Simulation summary

We ran GGA-PBEsol on orthorhombic Co2FeAl (space group No. 65) and found that its atomic volume is 11.1 Å³ per atom.

When tetragonal ordered Sc0.5Ga0.5N (space group No. 123) is calculated with GGA-PBEsol, the formation enthalpy is -1.07 eV per atom.

We ran GGA-PBE on a sheet of Ge2MoCrTe6 (+0.5% uniaxial strain in its plane, at right angles to a shortest lattice vector) and found that its largest local spin magnetic moment μ_spin is 2.926 Bohr magnetons, its energy difference ΔE with respect to the unstrained lattice is 0.103 meV per atom and its uniaxial stress as force per unit width (positive for tension) is 0.247 N/m.

When Ta2V3Si (space group P63/mmc) is calculated with GGA-PBEsol, the a-axis lattice constant is 4.887 Å, the unit-cell parameter c is 8.331 Å, the density is 10.46 g/cm³ and the average nearest-neighbour interatomic distance is 2.571 Å.